In2SeS, sheet, -1% biaxial strain in its plane / LAK (remark: doubtful) / electron affinity: 4.24 eV
NbSi (Cmmm) / WC / lowest optical-branch frequency at the BZ center (negative for an imaginary mode): -87.40 cm⁻¹
Pb4Zr2Sb2O13 (Imm2), -2.4% uniaxial strain along [100] / r2SCAN / effective mass of electrons: 0.36 m_0
monoclinic Fe7Co5Ni2 (P2/m), +1% biaxial strain in the (001) plane / PBEsol / density of states within about 0.4 eV of the Fermi energy: 0.955 states/eV per atom / spin polarisation near the Fermi level: -66.61 % / largest atomic spin magnetic moment: 2.713 μB / strain energy: 1.645 meV/atom / mean biaxial stress (tension positive): 2.820 GPa
orthorhombic TaTiMo2 (Cmm2) / PBEsol / V/N: 16.0 Å3/atom
PtTe2 (P-3m1), +2% biaxial strain in the (10-10) plane, other dimensions held / LDA (remark: doubtful) / Fermi-surface average of vF: 5.272 10⁵ m/s
orthorhombic Ag2AuSn (Pmmn) / r2SCAN / density of states within about 0.2 eV of the Fermi energy: 0.281 states/eV per atom
tetragonal YBaCuRuO5 (P4mm), +1.6% biaxial strain in the (001) plane / PBEsol / strain perpendicular to the (001) plane: -1.479 %
monoclinic Ga4Sb3As (Cm), +2% biaxial strain in the (001) plane, other dimensions held / BLYP+D3 (remark: doubtful: the gap is so narrow that the bands may be crossed or inverted) / calculated minimum direct energy gap: 0.056 eV [measured: unstrained GaAs0.25Sb0.75 (alloy, F-43m): band gap 0.68 eV (polycrystal, 300 K, optical)]
orthorhombic TiSi (Cmmm), +3% biaxial strain in the (001) plane, other dimensions held / PET-OMAD-S (machine-learned potential) (remark: without LO-TO splitting) / highest-frequency Γ mode without LO–TO splitting: 337 cm⁻¹
CuSn4AuBi4 (C2), +1.6% biaxial strain in the (001) plane / PBE / density of states within about 0.2 eV of the Fermi energy: 0.543 states/eV per atom / strain energy: 3.557 meV/atom / mean biaxial stress (tension positive): 1.082 GPa
LiNa2CuS2 (P-6m2) / PBEsol / crystallographic density Dx: 2.874 g cm⁻³ / mean nearest-neighbour distance: 2.507 angstrom / a-axis lattice constant: 3.942 angstrom / c-axis length: 7.752 angstrom / average S-site bond length (3 nearest neighbors): 2.276 angstrom
TiO2 (Fd-3m) / PBEsol / bulk elastic modulus: 112 GPa [measured: TiO2 (rutile, P42/mnm): bulk modulus 210.6 GPa (298 K, Reuss value from single-crystal elastic constants)]
hexagonal K3Li3Bi2 (P-6m2) / r2SCAN / crystallographic density Dx: 3.361 g cm⁻³ / mean nearest-neighbour distance: 3.229 angstrom / a-axis lattice constant: 5.614 angstrom / c-axis length: 10.06 angstrom / mean first-shell distance at the Li site: 3.438 angstrom
TiSiO4 (C2), +4.5% uniaxial strain along [001] / revPBE / V/N: 19.1 Å3/atom
tetragonal SbO2 (P4_2/mnm) / HSEsol / calculated Eg: 0.00 eV [measured: SbO2 (phase not stated): optical gap 2.95 eV (UV spectroscopy)]
orthorhombic PbSnSSe (Pmm2), +3% shear strain between [010] and [100] / r2SCAN (remark: without LO-TO splitting) / highest-frequency Γ mode without LO–TO splitting: 176 cm⁻¹
ZnSiO3 (Imm2), +2.4% biaxial strain in the (100) plane / PBEsol / orientationally averaged effective hole mass (harmonic average): 0.933 m_0 / strain energy: 13.27 meV/atom / mean biaxial stress (tension positive): 10.00 GPa
monoclinic Ga5P3AsSb (Cm) / PET-OMAD-S (machine-learned potential) / lowest optical-branch frequency at the BZ center (negative for an imaginary mode): 39.14 cm⁻¹
trigonal HfNb5N6 (P-31m) / LDA / density of states within about 0.4 eV of the Fermi energy: 0.364 states/eV per atom
tetragonal CrSO6 (P4mm) / PBEsol / ΔHf: -1.06 eV per atom
monoclinic SnGe2SiO8 (C2/m), +1% uniaxial strain along [001], other dimensions held / PBEsol / effective mass of electrons: 0.25 m_0
tetragonal In5Sb3As2 (I-4m2) / PET-OMat-S (machine-learned potential) / single-crystal elastic constant C44: 27.16 GPa / Poisson's ratio (Voigt–Reuss–Hill average): 0.290 / empirical-model Hv: 3.077 GPa / polycrystalline longitudinal sound velocity: 3.581 km s⁻¹ / transverse wave speed cT in a polycrystalline solid: 1.948 km s⁻¹ / θD^el: 200.3 K
In5PAs4 (I-4m2), +3% biaxial strain in the (001) plane / HSE06 (remark: doubtful: the step to a band edge, which was taken from another method's bands, may not hold here) / calculated Eg: 0.00 eV